Calculated properties

triclinic C14H8Cl2N2O (P-1, no. 2) by r2SCAN+rVV10 => formation energy relative to the convex hull 368 meV atom⁻¹, cohesive energy per atom 5.27 eV/atom, ρ 1.68 g/cm³
tetragonal ThOsSi3 (I4mm, no. 107) by r²SCAN => unscreened Drude plasma energy 3.53 eV, minimum Drude plasma frequency over polarization directions 3.29 eV, lowest plasmon frequency 17.47 eV, solar absorptance of an opaque sample 48 %, daylight transmittance of a 10 nm film 19 %, energy width ΔE of the hyperbolic window 0.00 eV
V3O7(OH) (P21/m) by r2SCAN+rVV10 => average V Bader charge 2.31 e, average O Bader charge -0.95 e, average H Bader charge 0.65 e
rhombohedral CaIn2N2 (R-3m, no. 166) by r²SCAN => absolute value of eQV_zz/h at the indium nucleus 49.2 MHz, highest-frequency In NQR line 8.21 MHz, Vzz(N) -0.61 ×10²¹ V/m², EFG asymmetry (N) 0.00, absolute value of eQV_zz/h at the nitrogen nucleus 0.301 MHz, highest-frequency N NQR line 0.226 MHz
CuPdCl4 (P-1) by r2SCAN+rVV10 => bulk/shear modulus ratio 2.17, longitudinal wave velocity 2.87 km s⁻¹, shear wave velocity 1.53 km s⁻¹, Debye velocity 1.71 km s⁻¹, Debye temperature θD 182 K, lower limit of lattice thermal conductivity 0.42 W/mK
Eu2Pt2In (C2/c) by r²SCAN => Eu 5d electron count per atom (filled states) 1.6, occupied Eu 5d band center relative to the Fermi level -2.88 eV, Eu 4f electron count per atom (filled states) 6.8, occupied Eu 4f band center relative to the Fermi level -0.34 eV, Pt 5d electron count per atom (filled states) 9.0, occupied Pt 5d band center relative to the Fermi level -3.25 eV
(NH4)2VO(P2O7) (P4bm) by r2SCAN+U+rVV10 => atomic volume 9.2 Å^3/atom
triclinic Zn2(SO3)(SO4) (P-1, no. 2) by r²SCAN => electron effective mass me* at 21° to [1−1−1] 0.51 m₀, electron effective mass me* at 12° to [101] 0.70 m₀, electron effective mass me* at 30° to [110] 2.0 m₀
tetragonal Ag2HgSiTe4 (I-42m, no. 121) by r2SCAN+rVV10 => electron eff. mass (ab plane) 0.056 m₀, conduction-band effective mass along c 0.078 m₀
rhombohedral BaCaCuAl (R3m, no. 160) by r2SCAN+rVV10 => ε′(633 nm) -10, dielectric loss factor ε″ at 633 nm wavelength 8.9
monoclinic Tl2GeCl2F4 (C2/m, no. 12) by r2SCAN+rVV10 => formation energy from the elements -2.02 eV/atom
tetragonal LaVO4 (I4_1/a, no. 88) by r2SCAN shifted to the HSE06 gap => index of refraction at 589 nm for light polarized perpendicular to the c-axis 2.20, RI at 589 nm (along c) 2.13
orthorhombic TiIr2 (Cmmm, no. 65) by r²SCAN => Vzz(Ti) -0.62 ×10²¹ V/m², EFG asymmetry (Ti) 0.77, absolute value of eQV_zz/h at the titanium nucleus 3.68 MHz, highest-frequency Ti NQR line 0.738 MHz
triclinic Cu2Co3O8 (P-1, no. 2) by r2SCAN+U => calculated Eg 0.25 eV
La3BeScS7 (P63) by r2SCAN + SOC => VB split-off energy 0.12 eV, spin splitting of the valence band 21 meV, SOC-induced conduction-band spin splitting 0.00 meV
triclinic C12H38B4N2O6 (P-1, no. 2) by r2SCAN+rVV10 => O 2p electron count per atom (filled states) 4.4, band center ε_2p − E_VBM of occupied O states -3.31 eV, N 2p electron count per atom (filled states) 4.2, band center ε_2p − E_VBM of occupied N states -5.36 eV